{"formula": "tetragonal Be4Pt3", "sg": "I4/mmm", "xc": "r2SCAN+rVV10", "atomic volume [Å3/atom]": 10.8}
{"formula": "IrTe6Cl3", "sg": "R-3c", "xc": "r2SCAN+D4, averaged at 300 K", "⟨mh*⟩ [mₑ]": 0.73}
{"formula": "tetragonal Co2O6U", "sg": "P42/mnm", "case": "non-spin-polarized", "xc": "r²SCAN", "mass per unit volume [g/cm^3]": 7.95, "cohesive energy per atom [eV/atom]": 5.66}
{"formula": "RhPtP", "sg": "F-43m", "case": "pair: Pt Rh", "xc": "a learned potential, in random cells that it relaxed and DFT didn't", "MLIP ordering energy [meV per atom]": 6}
{"formula": "triclinic C2Na2O6Sr", "sg": "P1", "xc": "r²SCAN", "remark": "without LO-TO splitting", "ω_max(Γ) [cm-1]": 1480}
{"formula": "ZrAs2", "sg": "I4/mmm", "xc": "r²SCAN", "enthalpy of formation [eV/atom]": -0.87}
{"formula": "orthorhombic Cl6Cs2GeMn", "sg": "Amm2", "xc": "HSE06+D3", "total magnetic moment per atom [μ_B/atom]": 0.00}
{"formula": "orthorhombic BiF4", "sg": "Cmce", "xc": "r2SCAN+rVV10, from the optical spectrum", "intraband plasma frequency [eV]": 3.23}